DFT results

Formula  Symmetry  System  Method  Remark  Result
HZO  Pc  O self-interstitial paired with an O self-interstitial (O_i–O_i), long-range-ordered alloy  PBE0  O_i–O_i(-4) may not be converged  transition level (0/4−) above E_v 2.58 eV
BaZnGaF7  P21/c  Al dopant on a Zn site (AlZn)  r2SCAN with HSE06 band edges  -  donor level (+/0) above E_v 6.03 eV; donor level (+/0) below E_c 1.38 eV